First-principles data

Crystal	Case	Theory	Remark	Result
surface reaction CH3N(CH2)CH2CHN(CH2)CH3_ads → CH3NCH2CHN(CH2)CH3_ads + CH2_ads at the Co/Si-terminated (100) surface of CoSi	-	RPBE//rev-vdW-DF2	-	ETS − EIS, with the adsorbed reactant as initial state 1.03 eV
MoNF3 adsorbed on the Mo/N-terminated (001) surface of β-Mo2N	-	RPBE//rev-vdW-DF2	the same calculation in rev-vdW-DF2 missed its lab check	formation energy relative to Mo(s), HF(g), NH3(g) and H2(g) -2.93 eV
amorphous 4:2:3 indium-gallium-zinc oxide	In atom (bonded to 5 O; to 6 O without the defect; 3.65 Å from the defect) at interstitial H (charge +1; as a hydroxyl; nearest metals Zn at 2.2 Å, Zn at 2.6 Å, In at 2.6 Å, In at 2.7 Å and In at 2.8 Å)	r²SCAN	not checked against measurements; a learned potential made the glass; without the cell's charged background, about 0.2 eV higher per unit of positive charge; with the core hole its sign may differ	initial-state indium 1s core-electron binding energy minus its mean value in the film without defects 0.38 eV; initial-state chemical shift of the In 1s XPS binding energy from the same atom's defect-free value 0.15 eV
amorphous HfO2 with 6.7 OH per nm²	GeH4 adsorbed, 1.19 nm² cell	transition-state theory on HSE06-D3(BJ)//r²SCAN+rVV10	not checked against measurements; one patch of a glass that a learned potential made	Arrhenius desorption activation energy of the intact molecule at 250 °C 0.41 eV; 150 °C rate constant for desorption as the intact molecule, as log10(k/s⁻¹) 9.0; 250 °C rate constant for desorption as the intact molecule, as log10(k/s⁻¹) 10.0; 350 °C rate constant for desorption as the intact molecule, as log10(k/s⁻¹) 10.6; 450 °C rate constant for desorption as the intact molecule, as log10(k/s⁻¹) 11.0
atomic N coadsorbed with 2.0 preadsorbed CN per nm² on Rh(111)	1.01 nm² cell	r²SCAN+rVV10//rev-vdW-DF2	the same calculation in rev-vdW-DF2 missed its lab check on clean surfaces; the slab's lower magnetic state isn't used	formation energy relative to NH3(g) and H2(g) 0.42 eV; change in adsorbate binding energy from the clean surface (positive = weakened, negative = strengthened) 0.08 eV
amorphous 2:3:1 indium-gallium-zinc oxide	In atom (bonded to 6 O; 2.87 Å from the defect) at interstitial H (charge -1; as a hydroxyl; nearest metals Ga at 2.5 Å, Ga at 2.6 Å, Ga at 2.6 Å, In at 2.9 Å and In at 2.9 Å)	r²SCAN	not checked against measurements; a learned potential made the glass; it may ionize in a larger cell; metals trap two of the electrons, and in HSE06 such forms are almost never as stable as charge +1; without the cell's charged background, about 0.2 eV higher per unit of positive charge; with the core hole its sign may differ	initial-state indium 1s core-electron binding energy minus its mean value in the film without defects -0.32 eV; initial-state chemical shift of the In 1s XPS binding energy from the same atom's defect-free value -0.01 eV
AlMe2Cl adsorbed on bare NiSi(010), in the setting Pnma, whose b is the shortest axis	coverage 0.89 per nm², intact	r²SCAN+rVV10	not checked against measurements; the thin slab distorts; counts from the monomer, though the vapour can be largely dimers; the surface is metastable, as it has a lower form; at best metastable, as a reacted form is lower in r2SCAN+rVV10	adsorption energy, defined as E(adsorbate/surface) − E(surface) − E(free adsorbate) -1.90 eV
reaction Al(MeCp)Cl* → AlCl* + (MeCp)* on Al/Sc-terminated Al3Sc(111)	-	harmonic transition-state theory on rev-vdW-DF2	this method missed its lab check on barriers; the saddle is mainly another motion than the bond's breaking	base-10 logarithm of the forward reaction rate constant in s⁻¹ at 200 °C 9.2; base-10 logarithm of the forward reaction rate constant in s⁻¹ at 300 °C 9.7; base-10 logarithm of the forward reaction rate constant in s⁻¹ at 400 °C 10.0; log10 of the reverse rate constant in s⁻¹ at 300 °C, per site at unit coverages 5.3